As measured, AlSb (F-43m) has a smallest direct gap of 2.2 eV. According to LDA, AlSb (space group F-43m) has a theoretical smallest valence-to-conduction band gap at the same k-point of 1.246 eV.